Crystal	Case	Functional	Remark	Result
substitutional Pt on the Ni site at the NiSi₀.₅Ge₀.₅(010)/Si₀.₅Ge₀.₅(001) interface	areal density 1.62 × 10¹⁴ cm⁻²	HSE	an idealized interface; the same calculation in r2SCAN failed its lab check	electron barrier 0.71 eV; hole barrier 0.21 eV
TiS on AlN(000-1)	-	r²SCAN	-	interface energy 1.29 J/m²
Ba₂In₂O₅ (100) (Ima2) covered by SrS (100) (Fm3̄m)	-	r²SCAN+rVV10 with HSE06 band edges	-	valence offset (film less substrate) -1.78 eV; conduction offset (film less substrate) -0.54 eV
interfacial S occupying the N site at the Pt(001)/GaN(0001) contact	areal density 1.42 × 10¹⁴ cm⁻²	r²SCAN	a lone dopant may differ; an idealized interface; this method failed its lab check on Si and Ge	shift of the electron barrier (doped less clean) -0.21 eV
SnO2-terminated cubic perovskite-type BaSnO₃ (001) with an Ag (001) overlayer	-	r²SCAN+rVV10 with HSE06 band edges	-	electron barrier 0.17 eV
amorphous SiO2/largely crystalline HfO2 with an oxide layer of 75% Zr and 25% Lu	-	r²SCAN	a learned potential made the glass	threshold shift -0.093 V; added thickness 2.593 Å; energy per cation from its crystalline oxide 0.369 eV
Ho (101̄0) (P6₃/mmc) grown on In₂S₃ (001) (I4₁/amd)	-	r²SCAN+rVV10	this method failed a lab check: work of separation	work of separation 3.04 J/m²
Ta₂B (001) (I4/mcm) grown on NiO (100) (Fm3̄m)	-	r²SCAN+rVV10	this method failed a lab check: work of separation	work of separation 3.86 J/m²
R-3m Sb(0001) on R-3m NaScO2(10-14)	-	r²SCAN+rVV10	this method failed a lab check: work of separation	work of separation 0.31 J/m²
PtSSe/SiH heterobilayer	-	r²SCAN+rVV10 with HSE06 band edges	this method failed a lab check: barrier for holes	hole barrier from the lower sheet into the upper 0.442 eV
I4/mmm WSi2(101) on I-42d AgGaTe2(110)	-	r²SCAN+rVV10	this method failed a lab check: work of separation	work of separation 1.26 J/m²
VS₂/1L SnO junction	-	r²SCAN+rVV10 with HSE06 band edges	this method failed a lab check: a barrier's change between two contacts, against spectra	electron barrier 2.923 eV; hole barrier 1.065 eV
SiGe (110) (F4̄3m) covered by GaP (110) (F4̄3m)	-	r²SCAN+rVV10 with dielectric-dependent hybrid r²SCAN band edges	not checked against measurements	valence offset (film less substrate) -0.87 eV; conduction offset (film less substrate) 0.42 eV
In in place of Si at the interface of Er3Si5(0001) on Si(111)	1.3×10¹⁴ per cm²	HSE	the reference site may not be converged; an idealized interface; the same calculation in r2SCAN failed its lab check	segregation energy (from the interior of Si) -1.17 eV; segregation energy (from the interior of Er3Si5) 0.08 eV; partition energy (inside Er3Si5 less inside Si) -1.24 eV
WIr₃ on an AlGaN₂ (0001̄) substrate	-	r²SCAN with HSE06 band edges	this method failed its lab check	electron barrier 1.90 eV; hole barrier 2.28 eV
LuPd (110) (Pm3̄m) grown on Ag₂O (110) (Pn3̄m)	-	r²SCAN+rVV10	-	shortest distance across 2.05 Å; interface dipole -0.36 eV